When V₃FeN₄ (#194) is calculated with r2SCAN, the shear modulus is 217 GPa and the Young's modulus is 520 GPa. When Ta₃Ru₂HfO₁₂ (#35) is calculated with r2SCAN, the shear modulus is 88 GPa and the Young's modulus is 234 GPa.